Simulation summary

formula	space group	theory	result
C2H8Ag2ClN5O3S2	#2	r2SCAN+rVV10	calculated E_g^dir 2.72 eV
BaEu2(PO4)2	#166	r2SCAN shifted to the HSE06 gap	optical absorption edge at 1 μm⁻¹ (direct transitions only) 3.79 eV; calculated optical absorption onset relative to E_g 0.02 eV; optical absorption edge at 10 μm⁻¹ (direct transitions only) 4.08 eV; α at 589 nm (direct transitions only) 0.00 per μm; limiting efficiency of a 0.5-micrometre-thick solar cell based on the direct absorption spectrum 0.3 %
CrSn2F6	#15	r2SCAN+U+rVV10 shifted to the HSE06 gap	static refractive index n(0) 1.83; optical dielectric constant 3.35; index of refraction at 589 nm 1.88; static electronic birefringence 0.048; birefringence (λ = 589 nm) 0.056; V_d 21
CoAlTeO6	#15	HSE06	calculated E_g^dir 2.30 eV; bandgap calculated with spin–orbit coupling (SOC) 2.30 eV
Hf6Rh5Pd	#71	r2SCAN	wavelength of the reflectance dip 480 nm; R at the reflectance dip 29 %
Rh2HfAl	#225	r2SCAN	optical dielectric constant (real part, 633 nm) 3.6; Im(ε) at 633 nm 17
Y3Pd4Ge4	#71	r2SCAN	R(450 nm) 46 %; R(550 nm) 46 %; R(633 nm) 46 %; R(650 nm) 46 %
Hf2GeSb	R3m	r2SCAN	unscreened Drude plasma energy 3.30 eV; lowest of the three principal unscreened plasma energies 2.15 eV; lowest-energy plasmon 17.93 eV; solar energy absorption of an opaque layer 53 %; luminous transmittance of a 10 nm thick film 25 %; hyperbolic bandwidth 0.00 eV
La2Cu2Al	#127	r2SCAN	shortest Cu–Cu bond length 2.53 angstrom; first-neighbor distance r(La–Cu) 2.93 angstrom; first-neighbor distance r(Cu–Al) 3.05 angstrom
Ba2SrGe2	#127	r2SCAN	average atomic basin volume of barium from Bader analysis 32.2 Å^3; average atomic basin volume of strontium from Bader analysis 28.5 Å^3; average atomic basin volume of germanium from Bader analysis 40.8 Å^3
MgZrPt2	#225	r2SCAN	N(E_F) with SOC 0.49 per eV per atom; cohesive energy including spin-orbit coupling 5.40 eV/atom
HfV4S8	#194	r2SCAN	∂E_g/∂p -11.6 meV/GPa; calculated bandgap volume deformation potential α_V 0.79 eV; calculated direct-gap volume deformation potential a_V 1.33 eV; logarithmic volume derivative of the magnetic moment 5.56; bulk modulus 67.8 GPa
La5Rh15B4	#123	r2SCAN	ΔH_f -0.67 eV/atom
PbMn3(CO3)4	#155	HSE06	max abs(m) in Mn atomic spheres 4.26 μB
BaPd3Ge	#74	r2SCAN	average interband ε₂ between 800 and 2500 nm 18
MnPtZn	#189	r2SCAN	magnitude of e²qQ/h at the Zn site 14.8 MHz; highest NQR transition frequency for Zn 4.09 MHz